{"formula": "MoO₈SiY₂", "sg": "No. 82", "xc": "PBEsol", "remark": "doubtful", "hole effective mass (harmonic mean over directions) [mₑ]": 3.789}
{"formula": "Nb3WFe2", "sg": "P4/mmm", "case": "spins ferromagnetic", "xc": "SCAN", "magnetic moment per atom [μ_B/atom]": 0.4}
{"formula": "ordered In₀.₅Ga₀.₅P", "sg": "No. 156", "case": "-3% biaxial strain in the (0001) plane", "xc": "r2SCAN", "volume [Å³/atom]": 22}
{"formula": "C6H18AlCl3N2", "sg": "Pnma", "xc": "HSE06+D3", "theoretical band gap [eV]": 7.4}
{"formula": "BiIn₂S", "sg": "No. 166", "xc": "r²SCAN+D4", "density of electronic states g(E) within roughly 0.2 eV on either side of the Fermi level [states/eV per atom]": 0.406}
{"formula": "CCrV", "sg": "No. 162", "case": "on the lattice of VCrN", "xc": "r2SCAN", "average nearest-neighbor distance [Å]": 1.953, "average distance from the C site to its 6 nearest neighbors [Å]": 1.961}
{"formula": "BiIn₉Ni₅", "sg": "No. 157", "xc": "PBEsol", "theoretical band gap [eV]": 0.0}
{"formula": "Hf2TiS5Se", "sg": "P3m1", "case": "on the lattice of Hf2SnS5Se", "xc": "r²SCAN+D3(BJ)", "strong-absorption edge at α = 10 × 10⁴ cm⁻¹ [eV]": 1.852, "R at 589 nm [%]": 35.22, "real refractive index (589 nm)": 3.765, "589 nm extinction coefficient": 0.736, "real refractive index (193 nm)": 2.027, "193 nm extinction coefficient": 1.571}